DFT results

[CCSD(T)//PBE0-D3(BJ)] gas-phase reaction Hf(NHMe)(OMe)3 → Hf(OMe)3 + NHMe (remark: not checked against measurements): enthalpy of bond dissociation at 298 K = 397.9 kJ/mol
[HSE06] V_O defect in the interface region of a-HfO₂ on a-InGaZn₄O₇, 5.1 Å into the amorphous InGaZn4O7 from interface 2, at a site bonded to 2 Ga + 2 Zn (remark: one site in one model; one charge is only metastable; the defect moves or rebonds away from this site; a lower structure may be missing; this method missed its lab check; includes rebonding): energy of the vertical +1 → +2 charge transition level measured from the valence band edge of amorphous InGaZn₄O₇ = 0.98 eV, relaxation energy after the vertical transition from charge +1 to +2 = 3.39 eV, ΔQ (+2/+1) = 16.4 amu^½ Å
[PBE0-D3(BJ)//ωB97X-D3(BJ)] gas-phase dissociative ionization e⁻ + RuCpMe(CO) → RuCp(CO)⁺ + CH3 + 2 e⁻ (remark: not checked against measurements): thermochemical threshold at 0 K = 8.94 eV
[harmonic transition-state theory on r2SCAN+rVV10//rev-vdW-DF2] reaction W(C6H6)* → W(cyclo[CCHCHCHCHCH])* + H* on Si-terminated tetragonal WSi2(112) (remark: the same calculation in rev-vdW-DF2 missed its lab check on barriers): log10(k_f/s⁻¹) at 200 °C = -5.0, log10(k_f/s⁻¹) at 300 °C = -1.8, log10(k_f/s⁻¹) at 400 °C = 0.4, lg(k_rev/s⁻¹) at 300 °C, site-normalised, unit coverages = -5.5
[ωB97M-V/SMD//B3LYP-D4 with no outer waters] hydrated H₂NSO₃⁻ ion in solution, singlet; ligand, in any protonation state: sulfamate: E_HOMO = -9.889 eV, LUMO energy level (E_LUMO, potentially a diffuse state) = 1.047 eV, solvation energy ΔE_solv in implicit solvent = -295.9 kJ/mol, electric dipole moment with respect to the center of mass = 5.49 D
[r2SCAN-D4//ωB97X-D3(BJ)] the gas-phase abstraction SiCl4 + CH3 → SiCl3 + CH3Cl: ΔH_r(T = 298 K) = 108.2 kJ/mol
[ωB97X-D3(BJ)] gaseous Rh(C5Me5), name: (pentamethylcyclopentadienyl)rhodium: Rh Hirshfeld charge = 0.20 e, Hirshfeld charge on the pentamethylcyclopentadienyl ligand = -0.20 e, net Hirshfeld spin population at the Rh site = 1.53, Hirshfeld spin population on the pentamethylcyclopentadienyl ligand = 0.47
[rev-vdW-DF2] splitting of chemisorbed Ru(C₂H₄) into a ruthenium adatom and adsorbed C₂H₄ on Ru(0001): d(Ru–C) at the transition state for the bond being cleaved = 2.25 Å, magnitude of the TS imaginary frequency with the slab atoms held fixed = 90 1/cm, Q_ads^TS (Bader, net) = -0.30 e, ZPE correction to the forward barrier = -0.02 eV
[HSE06-D3//r2SCAN+rVV10] InMe3 adsorbed on fluorinated wurtzite ZnO(10-10), with 11.9 F per nm², coverage 0.75 per nm², intact (remark: not checked against measurements; partly dissociated, with a bond stretched by over 18%; the surface is metastable, as it has a lower form; at best metastable, as a reacted form is lower in r2SCAN+rVV10; a bond of the surface opens): ΔE_ads (negative means binding) = -1.23 eV
[HSE06-D3(BJ)//r2SCAN+rVV10] amorphous SiO₂ with 4.1×10¹⁴ OH/cm², (cyclopentadienyl)tris(dimethylamido)hafnium adsorbed on a full inhibitor layer of butylphosphonic acid (bound by BuPO3H2 + OH* → PC4H10O3* + H2O; 3.4 per nm²), less one molecule per cell,, 1.45 nm² cell (remark: not checked against measurements; one patch of a glass that a learned potential made; the slab has a lower form): molecular E_ads, negative for exothermic adsorption = -1.09 eV
[ωB97X-D3(BJ)] gaseous PI3⁻, doublet, anion of: phosphorus triiodide: harmonic wavenumber of normal mode 1 of 6 in order of increasing frequency = 40 1/cm, harmonic wavenumber of normal mode 2 of 6 in order of increasing frequency = 67 1/cm, harmonic wavenumber of normal mode 3 of 6 in order of increasing frequency = 82 1/cm, harmonic wavenumber of normal mode 4 of 6 in order of increasing frequency = 178 1/cm, harmonic wavenumber of normal mode 5 of 6 in order of increasing frequency = 180 1/cm, harmonic wavenumber of normal mode 6 of 6 in order of increasing frequency = 359 1/cm
[ωB97X-D3(BJ)] post-reactive complex for WOF₄ + Zn(C₂H₅)₂ → WO(C₂H₅)F₃ + Zn(C₂H₅)F (ligand exchange, gas phase), singlet: entropy with respect to the infinitely separated reactants (298 K, 1 bar) = -162.7 J/(mol K), bond length d_F–Zn of the additional bond between the two reacting species = 2.07 Å, Mayer bond order of the extra fluorine–zinc bond connecting the two reactant fragments = 0.28, Hirshfeld fragment charge (first reactant) = -0.34 e
[PBEsol] YZnSn2 (P4/nmm), r2SCAN structure: product of bulk resistivity and electron mean free path for current along a, with constant mean free path = 12.9 ×10⁻¹⁶ Ω m², ρ₀λ product along c (constant mean free path approximation) = 22.8 ×10⁻¹⁶ Ω m², resistivity scaling figure of merit ρλ (constant-λ approximation, from orientation-averaged σ) = 15.1 ×10⁻¹⁶ Ω m²
[PBEsol ΔSCF on r2SCAN+rVV10 geometries] hydroxylated m-HfO₂(1̄11) slab with 2.3 singly coordinated and 2.3 bridge-bonded OH groups per nm² of surface, surface O atom (bonded to 3 Hf, and to Mg of the adsorbate; 1.2 Å below the adsorbate-free surface's top heavy atom) beside intact adsorbed MgCp2, coverage 0.76 per nm² (remark: its lab check passed, but had no case like this; partly dissociated, with a bond stretched by over 18%): O 1s core-electron binding energy (CEBE) from the adsorbate-free substrate's vacuum level on a scale anchored to one measured line = 535.10 eV, O 1s BE shift from the substrate signal = -0.25 eV
[PBEsol] polar orthorhombic (Pca21) Hf₀.₅Zr₀.₅O₂ with Be on 3.12% of the cation sites and compensating vacancies on 1.56% of the O sites, stress-free, one quasi-random Zr16Hf15BeO63 cell, lowest unconstrained path found for polarization reversal in 32 formula units (remark: not checked against measurements): transition-state energy for polarization switching, relative to the initial polar state = 27.9 meV per formula unit
[r2SCAN on r2SCAN+rVV10 geometries] uncovered (110) face of tungsten, surface W atom (bonded to 10 W, and to O and Mo of the adsorbate; 0.1 Å above the adsorbate-free surface's top heavy atom) beside the adsorbed product of the step MoO2Cl2 → MoOCl2* + O*, coverage 0.88 per nm² (remark: the product may have lower forms): net Bader charge of the tungsten atom in the ground state = 0.37 e, Bader charge on W in the core-hole state, including the charge of the hole = -0.20 e